Computed values

According to PBEsol0, Ca₂SSb₂Sr₂ (I4/mmm, no. 139) has a calculated min. direct gap of 2.336 eV. According to M05, Cl₈Ge₃ (F4̄3c, no. 219) has a calculated min. direct gap of 5.420 eV.